chalcopyrite ZnSnAs2 by PBEsol -> compression modulus 61 GPa
Fe3 Ni3 Pt1 (space group I4mm, no. 107) by PET-OMat-S (machine-learned potential) (remark: doubtful: it relaxed to a cell whose proportions differ from the given one's by over 8%) -> compression modulus 178 GPa
Ba1 Ca1 Pb1 Sr1 Te4 (space group P2/m, no. 10) by r2SCAN -> compression modulus 36 GPa
Ag6 Co2 Ti1 Zr7 (space group I4mm, no. 107) by MACE-MPA-0 (machine-learned potential) -> compression modulus 105 GPa
Ba8 Ir1 Sr6 (space group R-3, no. 148) by PET-OMAD-S (machine-learned potential) -> compression modulus 10 GPa
Sc6AlGaO (space group F-43m) by HSE06 -> compression modulus 85 GPa
Bi1 Sb3 Se4 Te2 (space group Cm, no. 8) by PET-OMat-S+D3(BJ) (machine-learned potential) -> compression modulus 35 GPa
Br2 Cl4 Cs2 Ge1 (space group I4/mmm, no. 139) by AM05 -> compression modulus 10 GPa
Cr2Pd3Pt3 (space group Fmmm) by r2SCAN -> compression modulus 195 GPa
Ag1 Ta8 (space group I4/mmm, no. 139) by PBEsol -> compression modulus 201 GPa
Al10As5P3Sb2 (space group Pm) by PET-OMat-S (machine-learned potential) -> compression modulus 70 GPa
Hf2 In3 Mg1 (space group Cmmm, no. 65) by PBEsol -> compression modulus 91 GPa
Au2 In1 Sn1 (space group Pmmn, no. 59) by PBEsol -> compression modulus 92 GPa
Ga2 Mo2 Ti1 (space group P4/mbm, no. 127) by PBEsol -> compression modulus 192 GPa
Cu4 Ni1 Pt4 (space group I4/mmm, no. 139) by PET-OMat-S (machine-learned potential) -> compression modulus 190 GPa
Pt1 Ta1 V2 (space group Ama2, no. 40) by MACE-MPA-0 (machine-learned potential) -> compression modulus 224 GPa